[HSE06 hybrid DFT] Nd2Te5 (space group Cmcm, No. 63) (remark: 4f levels left out): calculated band gap = 0.0 eV
[r2SCAN meta-GGA] Zn2TaTi (space group P4/mmm, No. 123): calculated band gap = 0.0 eV